DFT results

* 4H-silicon carbide, substitutional lithium impurity at the carbon site, 4H polytype, quasi-cubic (k) C site, charge +3, Li relaxed off the site, like an interstitial beside a vacancy: PBEsol (partly with r²SCAN force constants) + T-matrix (remark: not checked against measurements; the defect's scattering is probably a little low; a weak resonance can come from the cell's size; from a small supercell, whose images affect the defect strongly) resonant frequency of phonon–defect scattering 3.2 THz